{"formula": "Be4ZnSe5", "sg": "P21", "case": "(1 0 1)-oriented surface", "xc": "r²SCAN+rVV10", "surface energy per unit area [J m-2]": 0.72}
{"formula": "Sn2PbZr2Y3", "sg": "Cmcm", "case": "(1 0 0)-oriented surface", "xc": "r2SCAN", "surface energy per unit area [J m-2]": 1.22}
{"formula": "α-manganese bismuth", "case": "(11-23)-oriented surface", "xc": "r2SCAN", "surface energy per unit area [J m-2]": 0.65}
{"formula": "Pt9Sc5Si7", "sg": "P-6", "case": "(10-11)-oriented surface", "xc": "r2SCAN", "surface energy per unit area [J m-2]": 1.84}